Calculated properties

Formula; Symmetry; Case; Functional; Adsorption energy of whole CH4 by a learned potential, which relaxed the structures [eV]
HfMoAl; Amm2; (100) surface; PET-MAD; -0.38